DFT results

AlCdCuS3 (space group Cm, No. 8) by derived from HSE06, and from the study of doping limits (r²SCAN, against HSE06's band edges) → energy difference between the n-type and p-type doping limits 1.46 eV
InCu2BSe4 (space group I-4, No. 82) by derived from HSE06, and from the study of doping limits (r²SCAN, against HSE06's band edges) → energy difference between the n-type and p-type doping limits 0.95 eV
anosovite-type Ta3N5 by derived from HSE06, and from the study of doping limits (r²SCAN, against HSE06's band edges) → energy difference between the n-type and p-type doping limits 1.48 eV
AuYO2 (space group P63/mmc, No. 194) by derived from HSE06, and from the study of doping limits (r²SCAN, against HSE06's band edges) → energy difference between the n-type and p-type doping limits 2.45 eV
InScTe3 (space group Cmc21, No. 36) by derived from HSE06, and from the study of doping limits (r²SCAN+rVV10, against HSE06's band edges) → energy difference between the n-type and p-type doping limits 1.41 eV
TiScNaO4 (space group Pmc21, No. 26) by derived from HSE06, and from the study of doping limits (r²SCAN+rVV10, against HSE06's band edges) → energy difference between the n-type and p-type doping limits 1.58 eV
GaCdCuS3 (space group I-42d, No. 122) by derived from HSE06, and from the study of doping limits (r²SCAN, against HSE06's band edges) → energy difference between the n-type and p-type doping limits 1.16 eV
Cd5Te4S (space group R3m, No. 160) by derived from HSE06, and from the study of doping limits (r²SCAN, against HSE06's band edges) → energy difference between the n-type and p-type doping limits 1.93 eV
rhombohedral BaTiO3 (space group R3m) by derived from HSE06, and from the study of doping limits (r²SCAN, against HSE06's band edges) → energy difference between the n-type and p-type doping limits 3.51 eV
Sr3SbAs2 (space group P-62m, No. 189) by derived from HSE06, and from the study of doping limits (r²SCAN+rVV10, against HSE06's band edges) → energy difference between the n-type and p-type doping limits 0.57 eV
Mg2SrAs2 (space group P-3m1, No. 164) by derived from HSE06, and from the study of doping limits (r²SCAN, against HSE06's band edges) → energy difference between the n-type and p-type doping limits 2.57 eV
CuHg2GaSe4 (space group I-42m) by derived from HSE06, and from the study of doping limits (r²SCAN+rVV10, against HSE06's band edges) → energy difference between the n-type and p-type doping limits 0.54 eV
AlScO3 perovskite by derived from HSE06, and from the study of doping limits (r²SCAN, against HSE06's band edges) → energy difference between the n-type and p-type doping limits 4.72 eV
AgMgGaTe3 (space group I-42d) by derived from HSE06, and from the study of doping limits (r²SCAN, against HSE06's band edges) → energy difference between the n-type and p-type doping limits 0.77 eV
CuYTe2 (space group P3m1, No. 156) by derived from HSE06, and from the study of doping limits (r²SCAN+rVV10, against HSE06's band edges) → energy difference between the n-type and p-type doping limits 0.38 eV
chalcopyrite AlAgS2 (space group I-42d, No. 122) by derived from HSE06+D3, and from the study of doping limits (r²SCAN, against HSE06's band edges) → energy difference between the n-type and p-type doping limits 2.19 eV
La2CaTe4 (space group I-42d, No. 122) by derived from HSE06, and from the study of doping limits (r²SCAN+rVV10, against HSE06's band edges) → energy difference between the n-type and p-type doping limits 0.95 eV
Rh2O3(II)-type In2O3 by derived from HSE06, and from the study of doping limits (r²SCAN, against HSE06's band edges) → energy difference between the n-type and p-type doping limits 3.46 eV
Cd5Se4S (space group I-4, No. 82) by derived from HSE06, and from the study of doping limits (r²SCAN, against HSE06's band edges) → energy difference between the n-type and p-type doping limits 2.67 eV
MgAs2 (space group I4122, No. 98) by derived from HSE06, and from the study of doping limits (r²SCAN, against HSE06's band edges) → energy difference between the n-type and p-type doping limits 1.64 eV
Cu2Hg3S4 (space group P21/c) by derived from HSE06, and from the study of doping limits (r²SCAN+rVV10, against HSE06's band edges) → energy difference between the n-type and p-type doping limits 0.75 eV
CdDyCsTe3 (space group Cmcm, No. 63) by derived from HSE06, and from the study of doping limits (r²SCAN+rVV10, against HSE06's band edges) → energy difference between the n-type and p-type doping limits 2.01 eV
Ge3Si (space group P-4m2, No. 115) by derived from HSE06, and from the study of doping limits (r²SCAN, against HSE06's band edges) → energy difference between the n-type and p-type doping limits 3.07 eV
HfGeO4 (space group I41/a, No. 88) by derived from HSE06, and from the study of doping limits (r²SCAN, against HSE06's band edges) → energy difference between the n-type and p-type doping limits 3.72 eV
BeAg2SiS4 (space group I-4, No. 82) by derived from HSE06, and from the study of doping limits (r²SCAN, against HSE06's band edges) → energy difference between the n-type and p-type doping limits 1.52 eV
CuGePS (space group Pca21, No. 29) by derived from HSE06, and from the study of doping limits (r²SCAN+rVV10, against HSE06's band edges) → energy difference between the n-type and p-type doping limits 1.64 eV
CuAl3P2Se2 (space group P-4m2) by derived from HSE06, and from the study of doping limits (r²SCAN, against HSE06's band edges) → energy difference between the n-type and p-type doping limits 0.92 eV
CdCrO4 (space group Cmcm) by derived from HSE06, and from the study of doping limits (r²SCAN, against HSE06's band edges) → energy difference between the n-type and p-type doping limits 1.91 eV
AgMg2InTe4 (space group I-42m) by derived from HSE06, and from the study of doping limits (r²SCAN, against HSE06's band edges) → energy difference between the n-type and p-type doping limits 1.01 eV
NdZnSbO (space group P4/nmm) by derived from HSE06, and from the study of doping limits (r²SCAN, against HSE06's band edges) → energy difference between the n-type and p-type doping limits 1.48 eV
Ga4GeSb2Te (space group I-4, No. 82) by derived from HSE06, and from the study of doping limits (r²SCAN, against HSE06's band edges) → energy difference between the n-type and p-type doping limits 0.40 eV
In2Ba3O6 (space group I4/mmm, No. 139) by derived from HSE06, and from the study of doping limits (r²SCAN, against HSE06's band edges) → energy difference between the n-type and p-type doping limits 1.89 eV